## CaClI in C2/m, -1.5% uniaxial strain along [001]
SevenNet-l3i5+D3(BJ) (machine-learned potential) results
minimum optical phonon frequency ω_min at the Γ point (imaginary modes negative): 37.13 cm-1

## ZrNb2W3 in P4/mmm
SCAN+rVV10 results
cell volume per atom: 17.1 A^3/atom

## LiMgLaPd2 in I-4m2, +1.6% uniaxial strain along [100]
vdW-DF-cx results
density of states N(E) averaged over approximately EF ± 0.2 eV: 0.483 states/eV per atom
ΔE vs. the undeformed cell: 0.930 meV/atom
uniaxial stress σ (positive in tension): 0.972 GPa

## HfSe in P-6m2
PET-OMAD-S (machine-learned potential) results
elastic stiffness constant C44: 130.0 GPa
Poisson's ratio νH in the Hill approximation: 0.228
aggregate compressional wave velocity VP: 4.768 km/s
transverse acoustic velocity vT in polycrystalline form: 2.830 km/s
ΘD (elastic): 350.9 K

## Mg4SeTe3 in I-42m, -0.8% biaxial strain in the (001) plane
PBEsol results
remark: without LO-TO splitting
ω_max(Γ): 295 cm-1

## Sr2CaNi3Si6 in C2/m
PBEsol results
density of states N(E) averaged over approximately EF ± 0.4 eV: 0.367 states/eV per atom
Γ-point frequency of the computational cell's topmost phonon branch: 364.0 cm-1
alloy formation enthalpy from the R-3m parent compounds SrNiSi2 and CaNiSi2: 4.305 meV/atom

## Ti6Nb2VZn3 in Cmmm, +1.2% biaxial strain in the (001) plane
r2SCAN results
maximum distance from V to its first-shell neighbors: 3.237 angstrom
ε⊥ (normal to the (001) plane): -1.629 %

## W4TeSe7 in Cm
optB88-vdW results
hole effective mass mh* harmonically averaged over directions: 0.929 m_e

## NiAs-type TiAs, at 8 GPa
PBEsol results
density of states N(E) averaged over approximately EF ± 0.2 eV: 0.773 states/eV per atom
average vF: 3.164 10⁵ m/s
orientationally averaged unscreened plasma frequency: 3.639 eV
basal-plane Drude plasma energy ħω_p: 3.230 eV
c-axis unscreened plasma energy: 4.343 eV
bulk resistivity × MFP, directional mean: 12.47 10⁻¹⁶ Ω m²

## HfWAu8 in Cmmm
PBEsol results
cell volume per atom: 17.1 A^3/atom

## CoCu5 in Cmmm
HSE06 results
minimum optical phonon frequency ω_min at the Γ point (imaginary modes negative): -88.28 cm-1

## LuZnPO in R-3m
SCAN+rVV10 results
computed Eg (direct): 1.266 eV